DFT results

the gas-phase abstraction Rh(Me-amd)(CO)2 + Cl → Rh(CH3NC(CH3)NCH2)(CO)2 + HCl, Me-amd: N,N'-dimethylacetamidinate
functional: transition-state theory with Eckart tunneling on PBE0-D3(BJ)//ωB97X-D3(BJ)
remark: not checked against measurements; in ωB97M-V at 300 °C it's limited by collisions, so only an upper bound; overstated, as the saddle lies below the reactants
log₁₀ of the rate coefficient in cm³ molecule⁻¹ s⁻¹ at 100 °C in the high-pressure limit: -9.4
log₁₀ of the rate coefficient in cm³ molecule⁻¹ s⁻¹ at 200 °C in the high-pressure limit: -9.3
log₁₀ of the rate coefficient in cm³ molecule⁻¹ s⁻¹ at 300 °C in the high-pressure limit: -9.3
log₁₀ of the rate coefficient in cm³ molecule⁻¹ s⁻¹ at 400 °C in the high-pressure limit: -9.3

monoclinic InGaZnO4 (IGZO) in P2/m, No. 10, W–O complex (W_In–O_i), ordered cation arrangement, at the In site with 6 O nearest neighbours, mean distance 2.19 Å, net magnetization 1 μB in charge state +2 and 0 μB in charge state +1, metastable structure in charge state +1
functional: r2SCAN + one-dimensional multiphonon theory with HSE06 coupling
remark: one charge is never the lowest (negative U); the carrier changes its orbital on the way; from an extrapolated curve; other routes probably dominate; such values missed their lab check badly, and real capture can be far faster
direct multiphonon hole capture cross-section at room temperature, charge state +1: 4.2e-23 cm²

P in place of Si at the coincident-lattice interface between the Si-terminated (111) face of NiSi2 and the O-terminated (0001) face of α-quartz SiO2, substitutional on Si (2.0 Å from the interface plane, one solute per 0.88 nm²), 7:4 commensurate cells, misorientation 19.1°, SiO2 strains 2.4% and 2.4%
functional: DFT (r2SCAN)
remark: not checked against measurements; an idealized interface, with no sites tried inside the SiO2; the partner has distorted
solute segregation energy, referenced to a substitutional site in bulk NiSi2 (negative values favour segregation): -0.80 eV

interstitial hydrogen in amorphous indium tungsten zinc oxide (In:W:Zn = 3:1:2)
functional: HISS
remark: a learned potential made the glass; not checked against measurements
standard deviation across sites of the minimum activation energy for a single proton jump to another O, in the +1 charge state: 0.32 eV
std. dev. over sites of the lowest single-hop barrier, H from metal to hydroxyl, charge -1: 0.33 eV

wurtzite GaN with Li on 16.7% of the cation sites and Ta on 16.7% of the cation sites, stress-free, one quasi-random Ga32Li8Ta8N48 cell
functional: r2SCAN+rVV10
theoretical density: 6.484 g/cm³
effective frequency of polar phonons polarized perpendicular to c: 485 cm^-1
ω_eff,∥ of the polar phonons (∥ c): 402 cm^-1

pristine nickel (111) substrate, surface Ni atom (bonded to 9 Ni, and to C and Co of the adsorbate; 0.1 Å above the adsorbate-free surface's top heavy atom) beside the adsorbed product of the step CoCp(CO)2 → Co(C5H5)(CO)* + CO*, surface coverage 1.20 nm⁻²
functional: r2SCAN on r2SCAN+rVV10 geometries
remark: the product may have lower forms
Bader effective charge of nickel in the ground state: 0.04 e
final-state partial charge on Ni from Bader analysis, including the charge of the core hole: 0.21 e
ground-state spin moment localized on Ni: 0.49 μ_B
local spin moment of Ni in the presence of the core hole: -0.03 μ_B

pristine ruthenium (0001) substrate, C atom (bonded to 3 H and C; one of 8 alike) of intact adsorbed Hf(NEt2)4, surface coverage 0.63 nm⁻²
functional: r2SCAN ΔSCF on r2SCAN+rVV10 geometries
remark: its lab check passed, but had no case like this
C 1s BE (vs. EF, one-point calibration to experiment): 284.71 eV

cubic RuSi (ruthenium monosilicide) in Pm-3m, No. 221, iodine trapped by the ruthenium vacancy, I coordinated by 8 Si and 6 Ru
functional: r2SCAN+rVV10 on rescaled r2SCAN geometries
remark: not checked against measurements; the small cell strains the interstitial, raising its energy
binding energy of interstitial iodine to the vacancy excluding ZPE (positive for attraction): 5.04 eV
zero-point-corrected vacancy binding energy E_bind of interstitial I (ZPE from r2SCAN, positive when binding is favorable): 5.05 eV

clean monoclinic HfO2(-111) surface, band of the antisymmetric N-C stretch of CH3 bonded to N (mixed with the rock of CH3 bonded to N; the lower in wavenumber of 2 such; one mode per cell) at the reacting site after the step SiMe2(NMe2)2 → SiMe2(NMe2)* + NMe2*, cell covering 1.3 square nanometres
functional: r2SCAN+rVV10
remark: not checked against measurements; the product may have lower forms
IIR per cell (E ⊥ surface): 0.0 km/mol

bare β-Si3N4(0001), Si atom (bonded to H and 3 C) of intact adsorbed SiHMe3, coverage 0.67 per nm²
functional: r2SCAN+rVV10
remark: the surface is metastable, as it has a lower form; at best metastable, as a reacted form is lower
bond length d(Si-H): 1.59 Å
minimum bond distance r_min(Si–C): 1.84 Å
maximum bond distance r_max(Si–C): 1.85 Å
height relative to the topmost heavy atom of the surface before adsorption: 2.3 Å

H-decorated O vacancy near the interface of Al2O3 with 4H-SiC(0001), 0.8 Å inside the amorphous Al2O3 layer from interface 1, which it forms with the Si face ((0001)) of 4H-SiC
functional: DFT (r2SCAN)
remark: one site in one model; a lower structure may be missing; not checked against measurements
H binding energy EB w.r.t. the free atom in the p-type limit (EF at the VBM of 4H-SiC, positive means bound): 3.22 eV

amorphous Ga-Zn mixed oxide with a molar Ga-to-Zn ratio of 1:1, O atom (bonded to 2 Ga and 1 Zn; 2.65 Å from the defect) at an O vacancy holding one H (charge -1; as H on metal; the missing O was bonded to 2 Ga and 2 Zn; nearest metals Ga at 1.7 Å, Zn at 2.1 Å, Ga at 2.3 Å, Zn at 2.4 Å and Zn at 2.8 Å)
functional: HSE06 on r2SCAN geometries
remark: such values missed their lab check; a learned potential made the glass; it may ionize in a larger cell; metals trap two of the electrons; the sign means little, as η is near 1
¹⁷O NMR quadrupolar coupling parameter C_Q: -4.68 MHz